Crystal, Symmetry, Theory, Remark, Energy of mixing from CsK3Se6 and CsK3S6 in the Cm structure [meV/atom]
CsK3Se2S4, Cm, optB88-vdW, doubtful: it includes the strain energy of another functional's geometry, -5.525